First-principles data

Calculations on ZrTi₄WO₁₃ (No. 12) with r2SCAN+rVV10 yield a net moment of 0.00 μB per atom.